r2SCAN+rVV10 gives AlMe2(OiPr) adsorbed on bare θ-TaN(0001), ending in Ta (intact molecule, surface coverage 1.12 nm^-2) (remark: the surface is metastable, as it has a lower form; at best metastable, as a reacted form is lower in r2SCAN+rVV10) a shortest adsorbate–surface Al–Ta distance of 2.77 angstrom, a shortest adsorbate–surface C–Ta distance of 2.43 angstrom, a shortest adsorbate–surface H–Ta distance of 2.12 angstrom, a shortest adsorbate–surface O–Ta distance of 2.06 angstrom, a largest Al-O bond length change upon adsorption of 0.159 angstrom and a largest Al-C bond length change upon adsorption of 0.139 angstrom.